Within r²SCAN+rVV10, RbKS2 (space group P-62m) is found to have an atomic volume of 31.9 Å3/atom. Within r2SCAN meta-GGA, Ca₂MnPt₂ (space group Immm) is found to have a shear elastic modulus of 37 GPa and a tensile modulus of 96 GPa. PrMnO₄ (space group I4₁/amd) was studied in r2SCAN meta-GGA, where its D_calc equals 4.94 g/cm^3 and its decomposition energy ΔEd (compound minus competing phases) equals -42 meV atom⁻¹. Experiment gives YScO3 (Pnma) a density of 4.931 g/cm³ (perovskite, from unit-cell volume). Experiment gives YScO3 (phase not stated) a band gap of 5.8 eV (film, co-sputtered on Ge). YScO3 (space group Pnma) was studied in HSE06 hybrid DFT, where its computed direct gap Eg^dir equals 6.37 eV, its computed band gap including spin-orbit coupling equals 6.37 eV, its D_calc equals 4.95 g/cm^3 and its decomposition energy ΔEd (compound minus competing phases) equals 30 meV atom⁻¹. Within HSE06 hybrid DFT, Mg₃O₂(OH)₂ (space group P3̄m1) is found to have a computed band gap of 5.99 eV. CaCuBi (space group F-43m) was studied in the RPA on the rivals' mixture (on r²SCAN's orbitals), where its RPA energy with respect to decomposition products equals -5 meV atom⁻¹. a (110)-oriented Fe₃GaAl₂ surface (space group P4/mmm) was studied in r2SCAN meta-GGA, where its specific surface energy equals 1.75 J/m². Within PBEsol+DMFT at 600 K with a fixed double counting, paramagnetic, Co₂MnAl (space group Fm3̄m) is found to have a paramagnetic DMFT band gap of 0.0 eV, a largest equal-time local moment ⟨m_z²⟩^(1/2) from dynamical mean-field theory (DMFT) of 3.46 Bohr magnetons and a DMFT long-time local moment along one axis in the paramagnetic state, maximum over sites of 3.23 Bohr magnetons. Within r²SCAN+rVV10, a (100)-oriented rock-salt scandium monoarsenide surface (space group Fm3̄m) is found to have an electron work function of 4.39 eV. Within derived from the RPA on the spins' coupling (on r²SCAN+U's orbitals), Ca(VO)₂(PO₄)₂ (space group Fdd2) (remark: too small to rank the orders) is found to have a RPA energy of the ferromagnetic state relative to the most stable antiparallel order of 0.0 meV per magnetic atom. Sr₂GeSe₄ (space group Ama2) was studied in r2SCAN meta-GGA, where its shear elastic modulus equals 16 GPa and its tensile modulus equals 41 GPa. Within r2SCAN meta-GGA, Si₃P₄ (space group I4̄2m) is found to have a B0 of 71 GPa. Within HSE06 hybrid DFT, AcBi₃S₆ (space group P2₁/m) is found to have a computed band gap of 1.87 eV. ThNi₂Al (space group Pmma) was studied in r2SCAN meta-GGA, where its shear elastic modulus equals 39 GPa and its tensile modulus equals 104 GPa. Within r2SCAN meta-GGA, Fe₆CoSi (space group R3m) is found to have a shear elastic modulus of 83 GPa and a tensile modulus of 216 GPa. a (100)-oriented YFe₄Al₈ surface (space group I4/mmm) was studied in r2SCAN meta-GGA, where its specific surface energy equals 1.64 J/m². Within r2SCAN meta-GGA, ThNi₂In₂ (space group C2/m) is found to have a magnetization M of 0.00 μB/atom. Within r²SCAN+rVV10, LaIn₃S₆ (space group P2₁/m) is found to have a formation energy from the elements of -1.21 eV per atom. The (112) surface of LaNiIn4 (space group Cmcm) (no spin) was studied in r2SCAN meta-GGA, where its specific surface energy equals 0.84 J/m². beta-manganese(II) pyrovanadate (space group C2/m) was studied in DFT (HSE06), where its bandgap of the HSE06 calculation used as input to G0W0 equals 2.17 eV. Within r2SCAN meta-GGA, a (110)-oriented NaSr₂AlP₃ surface (space group C2/m) (remark: may be polar) is found to have a specific surface energy of 0.74 J/m². MnCo₄Al₃ (space group Pmmm) was studied in PBEsol+DMFT at 600 K with a fixed double counting, paramagnetic, where its paramagnetic DMFT band gap equals 0.0 eV, its largest equal-time local moment ⟨m_z²⟩^(1/2) from dynamical mean-field theory (DMFT) equals 3.53 Bohr magnetons and its DMFT long-time local moment along one axis in the paramagnetic state, maximum over sites equals 3.33 Bohr magnetons. GaRuO₄ (space group P2₁/c) (u: 3.4, j: 0.41, double counting: following, bands: r2scan, kelvin: 400) was studied in r²SCAN+DMFT at 400 K with U = 3.4 eV and J = 0.41 eV, paramagnetic, where its paramagnetic DMFT band gap equals 0.0 eV, its DMFT long-time local moment along one axis in the paramagnetic state, maximum over sites equals 0.54 Bohr magnetons and its largest equal-time local moment ⟨m_z²⟩^(1/2) from dynamical mean-field theory (DMFT) equals 1.71 Bohr magnetons. Within r2SCAN meta-GGA, Ca₅B₄SeO₁₄ (space group P4/mnc) is found to have a D_calc of 3.46 g/cm^3, a decomposition energy ΔEd (compound minus competing phases) of 81 meV atom⁻¹ and a cohesive energy per atom of 5.90 eV per atom. Within derived from diffusion Monte Carlo on cohesion (with LDA's fixed nodes) and from the RPA on formation and cohesion (on r²SCAN's orbitals), BaBeF₄ (barium beryllium fluoride) (space group Pnma) is found to have an amount by which the random phase approximation underestimates the cohesive energy of 0.13 eV per atom. Within optB86b-vdW, Ba₂Hg (space group I4/mmm) is found to have a formation energy from the elements of -0.42 eV per atom. Within r²SCAN+rVV10, La2C2F (space group C2/c) is found to have an atomic volume of 18.9 Å3/atom. Within r2SCAN meta-GGA, Cu2TcI6 (space group R-3) is found to have a D_calc of 5.36 g/cm^3, a decomposition energy ΔEd (compound minus competing phases) of 28 meV atom⁻¹ and a cohesive energy per atom of 2.61 eV per atom. Experimentally, TaB (Cmcm) has a work function of 2.9 eV. Within DFT (PBEsol), a (010)-oriented CrB-type tantalum monoboride surface is found to have an electron work function of 4.87 eV. Experiment gives S (Fddd) a cohesive energy of 277 kJ/mol (sublimation energy). Experiment gives S (S8 molecular solid, Fddd) a density of 2.07 g/cm³ (298 K). alpha-elemental sulfur (space group Fddd) (spin-restricted) was studied in r²SCAN+rVV10, where its D_calc equals 2.13 g/cm^3 and its cohesive energy per atom equals 3.05 eV per atom. BeB₂C₂ (space group Pmmn) was studied in the RPA on formation and cohesion (on r²SCAN's orbitals), where its RPA cohesive energy equals 5.90 eV per atom and its RPA formation energy equals -0.19 eV per atom. Within HSE06 hybrid DFT, Ag2HgGeTe4 (space group I-4) is found to have a computed band gap of 0.55 eV.